a free-standing (100) film of 6 cation layers cut from polar orthorhombic (Pca21) ZrO2, polar axis c, 1×2 cell, bare, doped with 1 Y for Zr and 1 interstitial H per 51 Å² cell, dopants in the outermost cation layer / PBEsol on r²SCAN+rVV10 geometries (remark: the same calculation in r2SCAN+rVV10 missed its lab check; the doped film is only metastable; the doped film is only metastable with the dopants in the middle) / Y seg. energy vs. mid-slab position (favourable when negative) -1.417 eV per Y
a free-standing (0001) film of 6 cation layers cut from hexagonal (P-3m1) La2O3, indexed on a 3.9 × 3.9 × 6.1 Å cell, 2×2 cell, bare, doped with 1 Y for La per 53 Å² cell, dopants in the outermost cation layer / r²SCAN on r²SCAN+rVV10 geometries (remark: the same calculation in r2SCAN+rVV10 missed its lab check) / Y seg. energy vs. mid-slab position (favourable when negative) 0.286 eV per Y